At the PBEsol level, TiN on 2.2 nm HfO2 and 0.7 nm SiO2, cap plane with 3 Sc, second plane with 2 O shows a work of separation of 3.54 J m⁻².
At the r²SCAN+rVV10 level, TiLi4S4 (space group I-4, no. 82) shows an atomic volume of 20 Å^3/atom.